* trigonal W2VSnSe8 (space group P3m1): TM (remark: doubtful: it includes the strain energy of another functional's geometry) formation energy -0.38 eV/atom
* cubic TaRuCoGa (space group F-43m): PBEsol+DMFT largest lasting moment of a d shell in the paramagnet 0.549 μB, largest instantaneous moment of a d shell 1.483 μB, mass enhancement of the quasiparticles 1.722
* orthorhombic Y2ScGaN4 (space group Fmmm): RPA@r2SCAN formation energy -1.41 eV/atom
* monoclinic C6H4Br2O2Te (space group Pc), constrained to the C6H4Br2O2Se lattice: r2SCAN+D3(BJ) calculated smallest direct gap 2.379 eV
* KNiCl3 (space group Pm-3m): HSE (remark: not the ground state; doubtful) formation energy -1.17 eV/atom
* orthorhombic Cu3Ag (space group Pmm2): DFT-LDA (remark: doubtful: it includes the strain energy of another functional's geometry) formation energy 0.12 eV/atom
* tetragonal InAu2Sb (space group P4/mmm): HSE density of states within about 0.2 eV of the Fermi level 0.328 states/eV per atom, mean Fermi velocity 12.15 10⁵ m/s
* tetragonal Hf3FeRh2 (space group P4/mmm): optB86b-vdW density of states within about 0.2 eV of the Fermi level 0.758 states/eV per atom, spin polarisation near the Fermi level 14.79 %, largest spin moment on one atom 0.503 μB
* TiNbCo2Cu (space group Ama2): GGA-PBEsol density of states within about 0.4 eV of the Fermi level 0.863 states/eV per atom
* hexagonal Ni5Cu (space group P-6m2): GAM density of states within about 0.2 eV of the Fermi level 1.728 states/eV per atom, spin polarisation near the Fermi level -82.17 %, largest spin moment on one atom 0.715 μB
* InSnSb (space group I4mm): DFT-LDA (remark: doubtful: it includes the strain energy of another functional's geometry) formation energy 0.07 eV/atom
* trigonal Pt2ZnGa2 (space group P-3m1): GGA-PBEsol elastic constant C33 266.7 GPa, elastic constant C44 45.22 GPa, Poisson's ratio (Hill average) 0.362, longitudinal speed of sound in a polycrystal 4.226 km/s, transverse speed of sound in a polycrystal 1.967 km/s, elastic Debye temperature 261.7 K
* trigonal Zr3NbIn2C2 (space group P3m1): GGA-PBEsol elastic constant C33 234.6 GPa, elastic constant C44 90.41 GPa, Poisson's ratio (Hill average) 0.238, longitudinal speed of sound in a polycrystal 5.764 km/s, transverse speed of sound in a polycrystal 3.380 km/s, elastic Debye temperature 431.8 K
* monoclinic BiSb3Te6 (space group C2): r²SCAN (remark: doubtful: a label or description may not fit the structure that was computed) density of states within about 0.4 eV of the Fermi level 0.561 states/eV per atom
* triclinic C4N5S3 (space group P-1), (100)-plane biaxial strain: +2%, cell clamped out of plane: r²SCAN calculated band gap 0.00 eV
* Cs2AuAs (space group Cmcm): PET-OMat-S (machine-learned potential) formation energy -0.52 eV/atom